rVV10 gives Mo2 S1 Se7 V2 [P3m1] (remark: without LO-TO splitting) a highest optical phonon frequency at Γ of 399 1/cm.